Relaxed structures from a DFT study of an O vacancy near the interface of Hf0.5Zr0.5O2/SiO2 on Si(001)

They can include metastable forms and reference structures, such as a clean host or a free molecule. Learned potentials proposed many of the starting structures, and made any amorphous part.

A periodic cell (H4Hf17O129Si122Zr16, charge +2), relaxed in r2SCAN:
288
Lattice="10.8885 0 0 0 10.8885 0 1.0861 -0.355 38.0228" pbc="T T T"
O 2.871 2.764 0.116
O 8.34 8.14 0.184
Si 4.052 3.887 0.275
Si 9.482 9.297 0.268
Si 1.617 1.76 0.411
Si 2.034 7.085 0.388
Si 4.13 9.422 0.416
Si 7.231 6.993 0.503
Si 7.538 1.83 0.568
Si 9.211 3.614 0.597
Si 2.858 0.091 1.617
Si 5.701 2.822 1.647
Si 0.271 8.188 1.55
Si 8.514 0.058 1.72
Si 3.063 5.499 1.725
Si 5.663 8.232 1.741
Si 0.134 2.805 1.848
Si 8.347 5.42 1.805
Si 4.301 1.424 2.981
Si 9.815 6.838 3.01
Si 1.559 9.578 3.007
Si 1.59 4.2 3.078
Si 4.374 6.848 3.134
Si 7.061 9.614 3.053
Si 9.815 1.341 3.198
Si 6.955 4.146 3.16
Si 5.663 0.079 4.394
Si 2.965 2.789 4.389
Si 8.381 2.757 4.448
Si 2.946 8.24 4.395
Si 8.436 8.217 4.382
Si 0.292 0.003 4.505
Si 0.25 5.54 4.454
Si 5.682 5.518 4.541
Si 1.641 1.428 5.807
Si 7.014 1.42 5.797
Si 4.29 4.14 5.817
Si 9.763 4.146 5.79
Si 1.602 6.904 5.798
Si 7.089 6.89 5.821
Si 4.316 9.599 5.777
Si 9.768 9.555 5.809
Si 8.402 0.062 7.13
Si 2.988 0.078 7.183
Si 0.249 2.791 7.152
Si 5.679 2.796 7.161
Si 2.948 5.535 7.15
Si 8.429 5.511 7.186
Si 0.243 8.225 7.185
Si 5.696 8.252 7.155
Si 9.758 1.422 8.503
Si 4.348 1.453 8.546
Si 7.045 4.144 8.536
Si 1.595 4.188 8.512
Si 4.324 6.876 8.516
Si 1.603 9.598 8.534
Si 7.063 9.617 8.517
Si 9.779 6.877 8.561
Si 5.741 0.107 9.884
Si 11.096 0.055 9.878
Si 8.412 2.775 9.896
Si 2.977 2.854 9.863
Si 5.681 5.515 9.886
Si 11.14 5.521 9.914
Si 2.982 8.247 9.893
Si 8.41 8.263 9.897
Si 1.589 1.47 11.137
Si 7.027 6.902 11.226
Si 4.388 9.631 11.206
Si 7.087 1.421 11.32
Si 4.334 4.178 11.295
Si 9.762 4.152 11.25
Si 1.605 6.901 11.272
Si 9.743 9.612 11.317
Si 3.002 0.165 12.44
Si 11.13 2.744 12.56
Si 8.392 5.555 12.566
Si 5.723 8.29 12.619
Si 5.718 2.805 12.653
Si 2.988 5.587 12.65
Si 11.137 8.261 12.655
Si 8.39 0.044 12.769
Si 1.693 9.729 13.818
Si 1.606 4.136 13.881
Si 4.376 1.36 13.955
Si 7.046 4.225 13.984
Si 9.743 6.874 13.987
Si 4.276 7.053 14.01
Si 9.815 1.427 14.056
Si 7.03 9.544 14.185
Si 2.777 2.556 15.141
Si 10.916 5.247 15.178
Si 5.848 5.861 15.219
Si 0.634 0.324 15.276
Si 8.665 3.075 15.251
Si 3.301 8.854 15.265
Si 5.14 10.453 15.299
Si 8.204 7.885 15.492
O 1.684 1.516 15.781
O 9.804 4.155 15.8
O 7.015 6.809 15.866
H 0.789 5.898 16.269
O 7.898 2.369 16.533
O 4.941 5.37 16.524
H 5.413 0.022 16.695
O 3.356 3.229 16.69
O 2.507 8.681 16.732
O 11.264 10.359 16.659
O 8.884 8.194 16.968
Si 4.656 4.173 17.512
Si 1.31 9.392 17.586
Si 7.549 2.803 18.047
O 6.057 3.555 17.992
O 0.817 3.874 17.988
O 9.947 5.982 17.994
Si 2.342 3.379 18.138
Si 9.751 7.583 18.195
O 11.209 8.284 18.24
O 8.882 3.636 18.518
Si 10.264 4.517 18.597
O 3.517 4.416 18.671
O 2.574 1.954 18.786
O 2.009 10.252 18.773
O 7.253 1.565 19.019
O 8.96 7.805 19.624
Si 2.012 0.709 19.665
O 11.377 1.174 19.974
O 6.585 10.084 20.063
O 10.62 4.686 20.159
Si 7.399 0.599 20.31
O 9.002 0.338 20.486
O 2.886 0.547 20.998
Si 10.297 1.022 21.139
Si 9.165 8.008 21.215
O 7.806 4.306 21.321
Hf 5.94 8.736 21.337
O 5.123 4.106 21.378
O 6.367 6.581 21.366
O 3.117 5.744 21.642
O 10.328 8.974 21.593
O 6.954 1.26 21.706
Si 6.428 4.995 21.716
O 4.077 8.2 21.831
Zr 9.757 4.478 21.873
O 10.046 2.425 21.98
O 9.286 6.598 22.065
O 7.826 8.56 22.094
O 2.721 3.108 22.202
Si 3.729 4.345 22.157
O 1.478 7.689 22.192
O 10.921 0.26 22.432
Si 2.949 7.177 22.369
O 5.36 10.245 22.621
Hf 3.141 1.033 22.902
O 11.292 4.801 23.227
Zr 11.523 9.22 23.185
O 6.429 5.068 23.418
O 2.543 9.948 23.369
Zr 7.684 6.854 23.501
Hf 6.514 0.838 23.596
O 4.875 1.967 23.643
O 1.563 1.768 23.844
O 3.788 4.612 23.806
Hf 10.415 1.516 24.05
O 8.387 1.96 24.041
O 8.811 4.974 24.042
O 3.331 7.193 24.041
O 5.85 7.633 23.994
Zr 4.397 9.211 24.177
Hf 1.839 3.781 24.255
O 11.518 7.789 24.744
O 10.608 10.587 24.832
Hf 4.999 5.908 24.907
Zr 10.476 5.988 24.868
O 8.863 7.582 24.884
O 6.246 10.1 24.934
Zr 7.555 3.593 25.014
O 3.733 0.34 25.142
O 10.97 3.1 25.33
O 6.57 1.629 25.622
O 1.442 5.442 25.561
O 5.636 4.041 25.691
Zr 4.583 2.211 25.961
O 2.719 3 25.957
O 6.825 6.176 26.1
Hf 2.178 7.31 26.06
O 3.718 8.737 26.092
O 3.855 6.022 26.501
O 8.621 9.723 26.645
O 9.811 5.975 26.715
Zr 6.779 10.573 26.831
O 1.466 0.766 26.923
O 8.014 3.683 26.903
Hf 8.326 7.586 26.895
Hf 10.52 10.422 26.884
O 1.256 9.083 26.951
Zr 3.007 10.428 26.995
O 9.947 1.459 27.103
Hf 0.929 2.699 27.241
O 4.772 0.688 27.44
O 6.521 8.67 27.607
Zr 6.499 4.863 27.801
O 5.019 3.333 28.06
O 1.955 6.87 28.104
O 7.344 1.054 28.25
O 9.927 7.886 28.177
O 10.393 3.906 28.282
O 2.3 3.702 28.394
Hf 8.881 2.47 28.471
Zr 3.32 5.45 28.541
O 7.964 6.134 28.533
Hf 9.913 5.819 28.886
O 5.234 6.256 28.852
O 2.76 9.682 28.976
O 10.606 10.309 28.955
Zr 11.707 8.483 29.093
Zr 5.665 1.771 29.264
O 0.907 1.843 29.415
O 7.268 3.452 29.419
Hf 5.788 8.213 29.463
O 5.471 10.384 29.726
O 3.761 1.452 29.925
O 11.113 6.858 30.194
Hf 2.363 2.892 30.303
O 9.253 1.878 30.351
O 3.017 5.007 30.433
O 7.383 8.105 30.466
Hf 3.664 10.312 30.596
Zr 10.888 0.463 30.696
O 9.518 4.685 30.799
O 4.41 8.385 30.928
O 11.753 9.326 30.997
O 5.807 2.543 31.286
Zr 7.89 3.245 31.488
O 1.985 0.843 31.663
O 1.03 3.691 31.67
Si 10.558 4.495 32.023
Si 7.712 8.371 32.032
O 3.452 3.295 32.195
O 7.077 4.953 32.155
O 2.401 7.173 32.327
O 9.177 7.814 32.287
Hf 11.166 7.832 32.273
O 9.865 0.125 32.392
O 7.475 9.931 32.353
Si 4.83 2.572 32.602
Zr 2.512 5.143 32.577
O 7.744 1.681 32.68
O 11.214 5.785 32.725
O 3.229 9.806 32.731
O 4.312 1.059 32.935
O 6.495 7.589 32.868
Si 8.374 0.235 33.013
Hf 4.065 7.918 33.045
Si 2.783 0.45 33.059
O 9.747 3.568 33.114
O 4.735 5.922 33.053
Si 6.383 5.932 33.209
O 5.452 3.301 33.915
O 11.203 8.719 34.023
O 1.966 0.757 34.379
O 2.436 5.212 34.521
O 8.207 0.056 34.626
O 7.201 5.823 34.607
Si 9.986 3.421 34.788
O 3.409 7.625 34.884
O 11.515 2.859 35.103
O 8.785 2.493 35.294
O 9.65 4.9 35.334
O 9.27 7.462 35.319
O 3.492 2.549 35.378
Si 1.97 1.944 35.509
Si 5.117 2.811 35.462
Si 10.756 8.149 35.467
O 6.194 1.581 35.62
Si 8.507 6.051 35.569
Si 2.445 6.472 35.551
Si 7.802 1.243 35.654
O 11.825 6.988 35.821
O 5.446 3.841 36.68
O 10.822 9.249 36.682
O 1.886 1.28 36.981
O 2.895 5.924 37.004
O 8.182 0.807 37.148
O 7.906 5.993 37.072
H 5.862 9.64 37.226
H 10.774 3.678 37.283
O 4.132 7.932 37.955

A periodic cell (H4Hf17O129Si122Zr16), relaxed in r2SCAN:
288
Lattice="10.8885 0 0 0 10.8885 0 1.0861 -0.355 38.0228" pbc="T T T"
O 2.881 2.724 0.153
O 8.351 8.106 0.21
Si 4.057 3.855 0.293
Si 9.488 9.269 0.268
Si 1.616 1.731 0.428
Si 2.037 7.054 0.386
Si 4.141 9.389 0.441
Si 7.231 6.967 0.512
Si 7.538 1.801 0.578
Si 9.216 3.581 0.619
Si 2.86 0.054 1.634
Si 0.277 8.155 1.556
Si 8.517 0.023 1.726
Si 5.706 2.788 1.669
Si 3.062 5.466 1.733
Si 8.345 5.386 1.818
Si 5.671 8.195 1.768
Si 0.136 2.767 1.872
Si 4.31 1.381 2.998
Si 9.825 6.798 3.018
Si 1.568 9.533 3.023
Si 1.6 4.159 3.092
Si 7.076 9.575 3.07
Si 9.821 1.295 3.213
Si 6.965 4.104 3.184
Si 4.38 6.801 3.152
Si 5.673 0.032 4.41
Si 2.972 2.744 4.404
Si 2.955 8.192 4.415
Si 8.449 8.172 4.397
Si 8.392 2.708 4.469
Si 0.259 5.495 4.466
Si 0.298 10.842 4.521
Si 5.688 5.47 4.565
Si 1.653 1.377 5.821
Si 7.028 1.364 5.817
Si 4.297 4.083 5.839
Si 9.781 4.095 5.807
Si 1.615 6.846 5.817
Si 7.106 6.841 5.838
Si 4.333 9.546 5.795
Si 9.782 9.502 5.831
Si 3.003 0.024 7.197
Si 8.412 0.001 7.156
Si 0.266 2.736 7.172
Si 5.688 2.733 7.179
Si 2.96 5.477 7.178
Si 8.445 5.455 7.201
Si 0.257 8.163 7.202
Si 5.714 8.199 7.178
Si 9.77 1.368 8.52
Si 1.614 4.121 8.544
Si 7.053 4.088 8.541
Si 4.351 6.814 8.538
Si 1.627 9.531 8.54
Si 4.371 1.381 8.572
Si 9.799 6.811 8.585
Si 7.082 9.55 8.557
Si 5.753 0.03 9.93
Si 11.116 -0.016 9.871
Si 8.404 2.718 9.902
Si 3.019 2.794 9.888
Si 5.71 5.454 9.914
Si 11.154 5.452 9.947
Si 3.012 8.188 9.906
Si 8.424 8.177 9.935
Si 1.627 1.382 11.116
Si 7.088 1.376 11.348
Si 4.386 4.115 11.335
Si 9.732 4.094 11.262
Si 1.655 6.83 11.278
Si 7.051 6.812 11.294
Si 4.419 9.531 11.264
Si 9.771 9.541 11.316
Si 3.034 0.096 12.454
Si 11.127 2.661 12.474
Si 11.18 8.186 12.637
Si 8.398 -0.029 12.745
Si 5.752 2.752 12.74
Si 3.041 5.528 12.674
Si 8.389 5.46 12.674
Si 5.747 8.173 12.714
Si 1.597 4.043 13.751
Si 1.742 9.622 13.807
Si 4.344 1.324 13.988
Si 9.862 1.331 13.973
Si 9.811 6.826 14
Si 7.063 4.131 14.172
Si 4.329 6.908 14.159
Si 7.081 9.497 14.215
Si 2.695 2.54 15.124
Si 11.021 5.185 15.126
Si 0.636 0.206 15.223
Si 8.822 2.958 15.264
Si 3.359 8.792 15.278
Si 5.171 10.418 15.295
Si 5.916 5.797 15.505
Si 8.337 7.878 15.53
O 1.638 1.418 15.685
O 9.94 4.079 15.749
O 7.159 6.8 15.835
H 0.953 5.802 16.192
O 3.14 3.394 16.441
O 8.349 2.148 16.613
O 11.265 10.258 16.616
H 5.439 -0.036 16.698
O 2.584 8.694 16.752
O 5.248 5.589 16.989
O 9.002 8.13 17.026
Si 1.36 9.383 17.585
O 6.689 3.707 17.803
Si 2.71 3.411 18.002
O 10.118 5.914 17.972
Si 7.974 2.76 18.061
O 1.189 4.02 18.17
Si 9.897 7.502 18.235
Si 5.491 4.684 18.329
O 11.334 8.237 18.267
O 2.763 1.904 18.559
O 9.334 3.484 18.622
O 3.964 4.182 18.712
Si 10.608 4.533 18.688
O 1.998 10.291 18.76
O 7.394 1.661 19.073
Si 2.119 0.814 19.547
O 9.173 7.683 19.699
O 0.631 1.385 19.898
O 6.696 10.142 19.962
O 9.178 0.347 20.316
Si 7.564 0.596 20.272
O 10.759 4.874 20.254
Si 6.18 5.374 20.479
O 5.785 6.949 20.512
O 2.985 0.628 20.889
Si 10.399 1.124 21.011
O 7.653 5.189 21.23
Hf 5.834 8.83 21.153
Si 9.162 7.949 21.293
O 5.215 4.427 21.436
O 7.159 1.181 21.712
O 3.051 5.829 21.701
O 9.943 2.49 21.834
Zr 9.682 4.548 21.816
O 10.017 9.146 21.826
O 7.617 8.224 21.886
O 4.021 8.326 21.985
O 1.41 7.826 22.114
O 2.852 3.188 22.159
Si 3.807 4.475 22.186
O 11.048 0.392 22.307
O 9.507 6.66 22.269
Si 2.861 7.268 22.396
O 5.289 10.356 22.569
Hf 3.159 1.081 22.804
O 11.243 4.761 23.131
Zr 11.472 9.329 23.176
Zr 7.533 6.537 23.298
O 2.502 10.043 23.335
Hf 6.528 0.838 23.567
O 4.892 2.004 23.614
O 1.587 1.863 23.752
Hf 10.408 1.615 23.936
O 3.784 4.667 23.853
O 8.817 4.818 23.926
O 6.41 4.959 23.878
O 5.785 7.514 23.922
O 8.383 1.966 24.038
O 3.193 7.255 24.062
Zr 4.372 9.206 24.089
Hf 1.829 3.855 24.201
Zr 10.369 6.059 24.703
O 11.379 7.884 24.709
O 10.585 -0.18 24.766
O 8.587 7.396 24.782
O 6.233 10.099 24.88
Hf 4.989 5.926 25.021
O 3.716 0.351 25.1
Zr 7.478 3.585 25.063
O 10.961 3.088 25.292
O 1.325 5.512 25.441
O 6.544 1.647 25.583
Zr 4.502 2.211 25.804
O 2.67 3.052 25.937
O 5.543 4.025 25.988
Hf 2.086 7.339 26.026
O 3.672 8.763 26.044
O 6.624 6.293 26.369
O 3.693 6.043 26.534
O 8.605 9.729 26.54
O 9.735 6.01 26.604
Hf 8.253 7.562 26.812
Hf 10.496 10.455 26.824
Zr 6.803 10.626 26.774
O 1.441 0.791 26.9
O 1.227 9.132 26.908
Zr 3.001 10.46 26.947
O 7.953 3.743 26.967
O 9.908 1.476 27.116
Hf 0.89 2.725 27.191
O 4.681 0.864 27.411
O 6.486 8.8 27.621
Zr 6.444 4.912 27.94
O 1.821 6.865 28.078
O 9.916 7.912 28.09
O 7.262 1.116 28.229
O 10.355 3.928 28.244
O 2.204 3.763 28.379
Hf 8.842 2.507 28.458
O 4.864 3.626 28.495
Zr 3.297 5.485 28.54
O 7.987 6.166 28.582
Hf 9.923 5.867 28.799
O 5.161 6.4 28.903
O 2.747 9.684 28.931
O 10.573 10.336 28.916
Zr 11.666 8.512 29.039
Zr 5.583 1.852 29.274
O 0.883 1.866 29.427
O 7.259 3.458 29.475
Hf 5.744 8.326 29.458
O 5.377 10.457 29.731
O 3.696 1.482 29.963
O 11.028 6.93 30.192
O 9.223 1.87 30.347
Hf 2.33 2.956 30.27
O 2.87 5.095 30.441
O 7.347 8.187 30.461
Hf 3.563 10.341 30.587
Zr 10.857 0.488 30.661
O 9.519 4.666 30.803
O 4.383 8.456 30.968
O 0.887 9.359 30.963
O 5.816 2.498 31.332
Zr 7.89 3.249 31.49
O 1.941 0.856 31.69
O 1.024 3.676 31.719
Si 10.553 4.501 32.025
Si 7.687 8.413 32.024
O 3.478 3.365 32.147
O 7.059 4.958 32.169
Hf 11.143 7.861 32.221
O 2.375 7.211 32.341
O 9.152 7.862 32.288
O 9.862 0.112 32.386
O 7.445 9.965 32.386
Si 4.808 2.594 32.61
Zr 2.492 5.174 32.556
O 7.779 1.712 32.734
O 11.201 5.812 32.7
O 3.194 9.836 32.773
O 6.487 7.611 32.866
Si 8.384 0.25 33.022
O 4.248 1.116 33.003
Hf 4.042 7.955 33.036
Si 2.735 0.474 33.079
O 9.751 3.595 33.149
O 4.719 5.954 33.054
Si 6.367 5.958 33.201
O 5.423 3.322 33.937
O 11.189 8.709 34.015
O 1.922 0.776 34.409
O 2.419 5.219 34.521
O 8.234 0.064 34.645
O 7.183 5.846 34.611
Si 9.98 3.441 34.808
O 3.399 7.639 34.901
O 11.505 2.883 35.157
O 8.788 2.509 35.34
O 9.255 7.472 35.34
O 3.479 2.552 35.426
O 9.635 4.914 35.369
Si 1.953 1.955 35.535
Si 5.107 2.808 35.469
Si 2.438 6.478 35.541
Si 10.751 8.145 35.454
O 6.195 1.583 35.623
Si 8.487 6.063 35.571
Si 7.806 1.25 35.657
O 11.818 6.991 35.84
O 5.444 3.82 36.707
O 10.812 9.238 36.69
O 1.876 1.274 37.007
O 2.889 5.915 37
O 7.884 5.996 37.08
O 8.167 0.799 37.158
H 10.787 3.654 37.313
H 5.882 9.608 37.258
O 4.149 7.897 37.978

A periodic cell (H4Hf17O129Si122Zr16), relaxed in r2SCAN:
288
Lattice="10.8885 0 0 0 10.8885 0 1.0861 -0.355 38.0228" pbc="T T T"
O 2.862 2.732 0.138
O 8.331 8.114 0.196
Si 4.04 3.86 0.28
Si 9.471 9.274 0.256
Si 1.598 1.736 0.413
Si 2.02 7.059 0.374
Si 4.122 9.395 0.43
Si 7.214 6.972 0.498
Si 7.521 1.806 0.565
Si 9.197 3.587 0.606
Si 0.258 8.16 1.544
Si 2.84 0.061 1.622
Si 8.499 0.028 1.714
Si 5.688 2.792 1.655
Si 3.043 5.471 1.721
Si 8.325 5.392 1.806
Si 5.652 8.2 1.754
Si 0.117 2.772 1.858
Si 4.289 1.388 2.986
Si 9.804 6.805 3.007
Si 1.547 9.539 3.012
Si 1.579 4.165 3.08
Si 4.359 6.808 3.14
Si 7.055 9.581 3.058
Si 9.8 1.302 3.202
Si 6.944 4.11 3.171
Si 5.652 0.038 4.398
Si 2.951 2.75 4.393
Si 2.933 8.198 4.403
Si 8.428 8.178 4.386
Si 0.276 -0.04 4.511
Si 8.37 2.715 4.457
Si 0.237 5.501 4.454
Si 5.666 5.476 4.554
Si 1.631 1.384 5.811
Si 7.005 1.371 5.806
Si 4.274 4.089 5.83
Si 9.758 4.103 5.796
Si 7.083 6.848 5.827
Si 1.591 6.854 5.806
Si 9.759 9.508 5.821
Si 4.31 9.553 5.784
Si 8.387 0.008 7.145
Si 2.981 0.032 7.187
Si 0.242 2.744 7.161
Si 5.665 2.739 7.171
Si 2.935 5.484 7.166
Si 8.422 5.464 7.192
Si 0.233 8.17 7.193
Si 5.69 8.206 7.167
Si 9.745 1.376 8.507
Si 1.588 4.13 8.535
Si 7.03 4.096 8.532
Si 4.326 6.821 8.524
Si 1.602 9.54 8.531
Si 7.056 9.56 8.546
Si 4.345 1.388 8.566
Si 9.775 6.819 8.578
Si 5.727 0.038 9.926
Si 11.091 -0.004 9.861
Si 8.382 2.725 9.891
Si 2.991 2.802 9.881
Si 5.681 5.46 9.902
Si 11.128 5.46 9.941
Si 2.988 8.194 9.894
Si 8.397 8.189 9.924
Si 1.597 1.394 11.114
Si 7.064 1.389 11.341
Si 4.357 4.123 11.327
Si 9.709 4.096 11.257
Si 1.633 6.838 11.27
Si 7.02 6.823 11.277
Si 4.39 9.536 11.258
Si 9.743 9.556 11.304
Si 3.005 0.103 12.447
Si 11.105 2.672 12.485
Si 11.156 8.202 12.619
Si 8.376 -0.011 12.739
Si 5.721 2.762 12.732
Si 3.015 5.535 12.673
Si 8.353 5.466 12.65
Si 5.715 8.175 12.707
Si 1.578 4.054 13.767
Si 1.708 9.637 13.802
Si 4.318 1.329 13.98
Si 9.83 1.349 13.985
Si 9.78 6.832 13.957
Si 7.023 4.154 14.159
Si 4.301 6.911 14.164
Si 7.048 9.51 14.193
Si 2.686 2.548 15.137
Si 10.985 5.208 15.113
Si 0.612 0.224 15.229
Si 8.775 2.992 15.254
Si 3.321 8.792 15.269
Si 5.139 10.419 15.289
Si 5.888 5.811 15.529
Si 8.312 7.888 15.477
O 1.619 1.432 15.692
O 9.897 4.11 15.733
O 7.135 6.82 15.815
H 0.896 5.848 16.182
O 3.169 3.374 16.459
O 8.255 2.212 16.597
O 11.249 10.274 16.621
H 5.414 -0.035 16.69
O 2.536 8.666 16.736
O 9.011 8.142 16.949
O 5.265 5.628 17.042
Si 1.337 9.383 17.584
Si 2.707 3.428 18.013
O 6.687 3.76 17.952
O 10.094 5.931 17.995
Si 7.97 2.782 18.084
O 1.19 4.05 18.123
Si 9.851 7.524 18.2
O 11.286 8.266 18.283
Si 5.47 4.749 18.409
O 2.734 1.934 18.608
O 9.374 3.46 18.578
O 3.942 4.221 18.738
Si 10.613 4.54 18.677
O 2.032 10.287 18.73
O 7.434 1.608 19.036
Si 2.108 0.794 19.551
O 9.014 7.749 19.598
O 0.592 1.287 19.897
O 6.632 10.126 19.964
O 10.809 4.833 20.246
Si 7.528 0.576 20.266
O 9.129 0.266 20.384
Si 6.291 5.169 20.624
O 2.96 0.611 20.904
Si 10.381 1.038 21.031
O 7.783 4.618 21.002
O 6.259 6.703 21.223
Si 9.172 8.009 21.192
Hf 5.937 8.831 21.268
O 5.267 4.178 21.466
O 10.319 8.995 21.57
O 7.106 1.196 21.686
O 3.228 5.77 21.672
Zr 9.685 4.475 21.775
O 9.991 2.42 21.858
O 4.085 8.267 21.891
O 7.797 8.554 21.985
O 9.323 6.613 22.056
O 2.828 3.157 22.187
Si 3.868 4.38 22.211
O 1.497 7.691 22.155
O 11.011 0.303 22.335
Si 2.971 7.195 22.376
O 5.36 10.3 22.576
Hf 3.138 1.065 22.815
O 11.262 4.787 23.14
Zr 11.534 9.243 23.126
Zr 7.531 6.621 23.247
O 2.54 9.983 23.296
Hf 6.551 0.852 23.561
O 4.887 1.973 23.599
O 1.563 1.827 23.753
O 6.421 5.024 23.816
Hf 10.403 1.562 23.943
O 3.804 4.615 23.87
O 8.818 4.852 23.882
O 8.382 1.974 24.017
O 5.83 7.601 23.968
O 3.291 7.211 24.05
Zr 4.392 9.204 24.115
Hf 1.815 3.837 24.186
Zr 10.378 6.021 24.719
O 11.411 7.839 24.689
O 8.633 7.415 24.757
O 10.589 10.649 24.761
O 6.213 10.137 24.9
Zr 7.484 3.619 25.024
Hf 5.003 5.946 24.991
O 3.687 0.348 25.079
O 10.953 3.08 25.277
O 1.344 5.483 25.466
O 6.552 1.674 25.57
Zr 4.512 2.222 25.786
O 2.667 3.025 25.931
O 5.56 4.042 25.934
Hf 2.102 7.316 26.026
O 3.673 8.76 26.041
O 6.644 6.295 26.339
O 3.722 6.04 26.526
O 8.594 9.732 26.536
O 9.731 5.994 26.605
Hf 8.261 7.571 26.785
Hf 10.492 10.438 26.81
Zr 6.792 10.631 26.785
O 1.428 0.782 26.891
O 7.961 3.748 26.933
O 1.232 9.119 26.894
Zr 2.992 10.464 26.933
O 9.9 1.465 27.096
Hf 0.889 2.72 27.177
O 4.686 0.859 27.384
O 6.486 8.791 27.606
Zr 6.453 4.918 27.907
O 1.839 6.86 28.069
O 9.924 7.911 28.064
O 7.259 1.124 28.223
O 10.355 3.927 28.233
Hf 8.842 2.509 28.434
O 4.87 3.617 28.434
O 2.204 3.754 28.37
Zr 3.306 5.469 28.525
O 7.984 6.173 28.567
Hf 9.916 5.866 28.79
O 5.169 6.388 28.892
O 2.741 9.69 28.92
O 10.569 10.328 28.907
Zr 11.67 8.51 29.027
Zr 5.58 1.863 29.253
O 0.876 1.862 29.411
O 7.256 3.467 29.45
Hf 5.747 8.315 29.442
O 5.378 10.454 29.703
O 3.696 1.486 29.942
O 11.026 6.93 30.176
O 9.218 1.875 30.326
Hf 2.32 2.948 30.262
O 2.883 5.082 30.427
O 7.349 8.188 30.447
Zr 10.851 0.485 30.645
Hf 3.57 10.343 30.569
O 9.513 4.673 30.788
O 4.383 8.456 30.95
O 11.771 9.359 30.952
O 5.805 2.515 31.309
Zr 7.884 3.253 31.468
O 1.941 0.86 31.669
O 1.015 3.682 31.702
Si 10.544 4.506 32.011
Si 7.683 8.414 32.011
O 3.463 3.357 32.144
O 7.056 4.961 32.153
Hf 11.138 7.864 32.21
O 2.371 7.211 32.322
O 9.148 7.864 32.277
O 9.853 0.117 32.37
O 7.437 9.967 32.371
Zr 2.486 5.174 32.542
Si 4.803 2.597 32.594
O 7.767 1.715 32.71
O 11.195 5.816 32.688
O 3.191 9.837 32.754
O 6.481 7.612 32.85
Si 8.374 0.255 33.005
O 4.251 1.112 32.98
O 4.714 5.955 33.038
Hf 4.037 7.955 33.019
Si 2.735 0.476 33.06
O 9.742 3.599 33.132
Si 6.361 5.959 33.185
O 5.417 3.324 33.922
O 11.183 8.714 34.002
O 1.919 0.78 34.388
O 2.413 5.223 34.506
O 8.223 0.071 34.627
O 7.175 5.848 34.596
Si 9.971 3.444 34.792
O 3.393 7.641 34.883
O 11.495 2.884 35.139
O 8.777 2.514 35.322
O 9.247 7.475 35.325
O 3.471 2.554 35.408
O 9.628 4.918 35.353
Si 10.743 8.149 35.441
Si 1.945 1.957 35.517
Si 5.098 2.812 35.455
Si 2.431 6.481 35.526
Si 7.796 1.254 35.642
O 6.185 1.587 35.609
Si 8.479 6.066 35.557
O 11.81 6.996 35.825
O 5.431 3.823 36.694
O 10.8 9.24 36.678
O 1.864 1.277 36.988
O 2.879 5.919 36.986
O 8.157 0.805 37.143
O 7.873 6 37.065
H 5.862 9.615 37.246
H 10.768 3.658 37.299
O 4.129 7.905 37.966
